Calculated properties

When glassy Se₄₆Ge₃₇As₁₇ is calculated with DFT-HSE06 (remark: a learned potential made the glass), the computed gap without tail states is 1.82 eV.

We ran DFT-HSE06 on glassy Se₅₄.₅As₃₄Ge₁₁.₅ (remark: a learned potential made the glass) and found that its computed gap without tail states is 2.21 eV.

We ran DFT-HSE06 on glassy Te₆₀Sb₂₅Ga₁₅ (remark: a learned potential made the glass) and found that its computed gap without tail states is 1.42 eV.

We ran DFT-HSE06 on glassy Se₆₇Ge₂₅Si₈ (remark: a learned potential made the glass) and found that its computed gap without tail states is 2.42 eV.

We ran DFT-HSE06 on amorphous As17Ge6Se64.7S12.3 (remark: a learned potential made the glass) and found that its computed gap without tail states is 2.39 eV.

We ran DFT-HSE06 on amorphous Ge18Si16As13Te43.5Se9.5 (remark: a learned potential made the glass) and found that its computed gap without tail states is 1.55 eV.

We ran DFT-HSE06 on amorphous As41Ge5S46.4Te7.6 (remark: a learned potential made the glass) and found that its computed gap without tail states is 2.34 eV.

We ran DFT-HSE06 on glassy Se₆₃As₂₂Ge₁₅ (remark: a learned potential made the glass) and found that its computed gap without tail states is 2.37 eV.

When glassy Te₅₈Ge₃₄Ga₈ is calculated with DFT-HSE06 (remark: a learned potential made the glass), the computed gap without tail states is 1.29 eV.

When glassy Te₄₈Ge₃₀Sb₂₂ is calculated with r2SCAN+D3 (remark: a learned potential made the glass), the computed gap without tail states is 0.98 eV.

We ran DFT-HSE06 on amorphous As26Sb23Ge10Te21.3Se19.7 (remark: a learned potential made the glass) and found that its computed gap without tail states is 1.49 eV.

When glassy Te₄₉.₈Ge₄₀Se₁₀.₂ is calculated with DFT-HSE06 (remark: a learned potential made the glass), the computed gap without tail states is 1.30 eV.